Computed values

[HSE06 ΔSCF on r²SCAN geometries] InGaZnO4 in the amorphous state, Zn atom (neighbours O at 1.93, 2.06, 2.11 and 2.44 Å; H at 1.71 Å; nearest metal Zn at 2.72 Å; 1.71 Å from the defect) at an O vacancy holding two H (charge 0; as two H on metals; the missing O was bonded to 2 In, 1 Ga and 1 Zn; nearest metals Ga at 2.1 Å, In at 2.2 Å, Zn at 2.3 Å, In at 2.5 Å and Zn at 3.2 Å) (remark: not checked against measurements; a learned potential made the glass): ΔE_B(Zn 2p) with respect to the pristine-film Zn average = -0.48 eV